First-principles data

## solid Hf(C5Me5)(C6H13N2)(Me)2 (C6H13N2 has SMILES CCN=C(C)[N-]CC), molecular crystal, space group P212121, 4 formula units per primitive cell
r2SCAN-D4//rev-vdW-DF2 results
remark: the same calculation in rev-vdW-DF2 missed its lab check on differences between like compounds
electronic energy change on sublimation (no vibrational terms): 106.0 kJ mol⁻¹
heat of sublimation at 298 K (approximated as static energy − 2RT): 101.1 kJ mol⁻¹
change in D4 dispersion energy on sublimation (static, gas minus crystal): 70.3 kJ mol⁻¹

## Ru2Al3 (space group I4/mmm), interstitial O, another low site, O next to 2 Al and 4 Ru, 1.54 Å from the nearest ideal Al site
r2SCAN meta-GGA results
q_Bader(O): -1.44 e
O Bader volume: 9.2 Å3

## gaseous ZnCl2(OH2)⁻, doublet, in loosely held pieces, anion of: aquadichlorozinc
ωB97X-D3(BJ) results
shortest Zn–Cl interatomic distance: 2.286 Å
Zn–O distance: 3.999 Å

## fluorinated α-Al2O3(0001), with 15.3 bridging F per nm², recoil ejection of AlF from the surface, kick along the outward normal to the group AlF as a whole with ligands that it shared with its neighbours, which has 3 Al-O, 2 Al-F and 1 F-Al bonds to the surface and whose Al lies 0.84 Å below the highest atom, 1.37 nm² cell at 0 K
r2SCAN+rVV10 on r2SCAN geometries results
remark: not checked against measurements
unrelaxed binding energy of AlF (cost of removal as a neutral unit, all atoms fixed): 14.15 eV

## bare AlN (10-10) substrate, surface Al atom (bonded to 3 N, and to C of the adsorbate; 0.2 Å above the adsorbate-free surface's top heavy atom) beside reacted AlMe2Cl (split into CH3AlCl (on Al and N) and CH3 (on Al)), adsorption density 1.08 nm⁻²
r2SCAN ΔSCF on r2SCAN+rVV10 geometries results
remark: its lab check passed, but had no case like this; other products may be lower
EB(Al 2p3/2) − EB(substrate Al 2p3/2): 0.06 eV
Al 2p3/2 BE shift from the substrate line (initial-state part only): -0.08 eV
core-hole screening contribution to the Al 2p3/2 BE shift relative to the substrate signal: 0.14 eV

## tetragonal (P42/nmc) HfO2 with Al on 12.5% of the cation sites and compensating vacancies on 3.12% of the O sites, clamped to the polar phase's (001) plane at +2% biaxial strain, in its own lowest orientation, one quasi-random Hf28Al4O62 cell
DFT-LDA results
remark: not checked against measurements; the tetragonal cell is distorted, and is tetragonal only on average
min(apc, bpc, cpc): 4.921 Å
intermediate pseudo-cubic cell parameter: 5.035 Å
largest pseudocubic lattice parameter: 5.286 Å

## gas-phase EI fragmentation pathway VOCl₂ + e⁻ → VOCl + Cl⁺ + 2e⁻
CCSD(T)//ωB97X-D3(BJ) results
remark: not checked against measurements; some of this molecule's thresholds have a large triples correction
Eth (thermochemical, 0 K): 17.15 eV

## Ta(110) (clean surface), ordered monolayer of the thiol C4H10S (R-SH → RS* + ½ H2, R = butyl), 5.21 molecules/nm², 2 per cell
rev-vdW-DF2 results
tail gauche bond count: 0 per cell
mean count of surface attachment bonds: 3.5 per molecule
average length of the bonds between the molecule's sulfur and surface tantalum: 2.52 Å